* trigonal Mg3As2 (magnesium arsenide) [P-3m1], on the lattice of Mg3Sb2: PBE (remark: doubtful: the gap is so narrow that the bands may be crossed or inverted) calculated band gap 0.07 eV [measured: unstrained Mg3As2 (cubic, Ia-3): band gap 2.6 eV]